- Sr2RuAlO6 in #225: SevenNet-0 (machine-learned potential) (remark: not the ground state) formation energy -2.32 eV per atom